{"formula": "MnO (manganous oxide)", "sg": "Cm, no. 8", "case": "at 6 GPa", "xc": "BLYP", "maximum spin magnetic moment on a single atom [μB]": 4.062, "measured": "MnO (phase not stated) at ambient pressure: ordered moment 4.58 μB (for Mn, type-II antiferromagnetic phase)"}
{"formula": "C14H18Ag2Cl4N2", "sg": "C2/m, no. 12", "case": "-3% biaxial strain in the (001) plane", "xc": "rVV10", "computed E_g^dir [eV]": 0.389}
{"formula": "BiO2 (dibismuth tetroxide)", "sg": "C2/c, no. 15", "case": "+1.5% biaxial strain in the (100) plane", "xc": "DFT-PBEsol", "effective mass of electrons [mₑ]": 0.71}
{"formula": "SSb2Sc2Te5", "case": "atomically thin sheet", "xc": "DFT-r2SCAN", "computed bandgap energy [eV]": 1.03}
{"formula": "CoPt2Sc3", "sg": "P4/mmm, no. 123", "xc": "PBEsol+DMFT", "maximum dynamically screened moment of a d shell in the paramagnetic state [μB]": 0.477, "largest equal-time local magnetic moment of any d shell [μB]": 1.507, "quasiparticle mass renormalization": 1.470}
{"formula": "Si4Sn", "sg": "I41/amd, no. 141", "case": "on the lattice of GeSi4", "xc": "DFT-HSE06", "computed E_g^dir [eV]": 0.544, "isotropic shear modulus μ (Hill approximation) [GPa]": 55.62, "Young's modulus (Voigt–Reuss–Hill average) [GPa]": 144.9, "C11 [GPa]": 206.7, "C12 [GPa]": 66.16, "C13 [GPa]": 95.13}
{"formula": "Pd2Se", "sg": "P63/mmc", "xc": "DFT-HSE06", "computed bandgap energy [eV]": 0.00, "measured": "Pd2Se (phase not stated): band gap 0 eV (a metal, no gap)"}
{"formula": "Ca2MgZnN", "sg": "P4/mmm", "xc": "SevenNet-l3i5 (machine-learned potential)", "isotropic shear modulus μ (Hill approximation) [GPa]": 33.12, "Young's modulus (Voigt–Reuss–Hill average) [GPa]": 82.95, "C11 [GPa]": 109.5, "C12 [GPa]": 21.29, "C13 [GPa]": 31.31, "C33 [GPa]": 116.6}
{"formula": "TaS2", "case": "sheet, +2.4% uniaxial strain in its plane, at right angles to a shortest lattice vector, other dimensions held", "xc": "DFT-r2SCAN", "work function [eV]": 6.08}
{"formula": "BMg2N3Zn", "sg": "P63/mmc, no. 194", "case": "-0.75% biaxial strain in the (0001) plane", "xc": "DFT-r2SCAN", "computed E_g^dir [eV]": 1.293}
{"formula": "Ni5Pt4", "sg": "I4/mmm, no. 139", "xc": "optB88-vdW", "average DOS within approximately ±0.2 eV of the Fermi level [states/eV per atom]": 1.649, "spin polarisation near the Fermi level [%]": -51.97, "maximum spin magnetic moment on a single atom [μB]": 0.710}
{"formula": "Hg3Mg5", "sg": "Cmmm, no. 65", "xc": "DFT-r2SCAN", "formation energy from the elements [eV/atom]": -0.21, "measured": "Hg3Mg5 (P63/mcm): formation enthalpy -217 kJ/mol (298 K, Knudsen effusion mass spectrometry)"}
{"formula": "β-acetonitrile (ethanenitrile)", "case": "at 6 GPa", "xc": "rVV10", "remark": "doubtful", "reciprocal of the direction-averaged inverse hole effective mass [mₑ]": 1.211}
{"formula": "C28F14S2", "sg": "P-1, no. 2", "xc": "HSE06+D3", "calculated density [g/cm3]": 1.999, "mean nearest-neighbour (NN) spacing [Å]": 1.372, "a-axis lattice constant [Å]": 9.453, "lattice constant b [Å]": 10.82, "unit cell dimension c [Å]": 12.39, "average distance from the F site to its first coordination shell [Å]": 1.335}
{"formula": "V2Ag5", "sg": "I4/mmm", "xc": "MACE-MPA-0 (machine-learned potential)", "remark": "doubtful: it relaxed to a cell whose proportions differ from the given one's by over 8%", "B_0 [GPa]": 88}
{"formula": "NaO6Pb2Sc", "sg": "R3, no. 146", "xc": "DFT-HSE06", "computed bandgap energy [eV]": 2.08}